Computed values

Crystal & Space group & Case & Theory & Remark & Result \\
\hline
Cr3Si & Pm-3n & Ag substituting for Cr, 1 in 24 & rev-vdW-DF2 & doubtful: it includes the strain energy of another functional's geometry & substitution energy 3.4 eV \\
ZrNbNO$_{3}$(100) surface & P2$_{1}$ & 10.0-Å-thick slab & OFR2 & - & ionization energy 6.7 eV \\